Computed values

AlW3Mo2 in Cm
functional: optB88-vdW
remark: doubtful: it includes the strain energy of another functional's geometry
energy of mixing from Mo5Al and W5Al in the C2/m structure: -14.22 meV/atom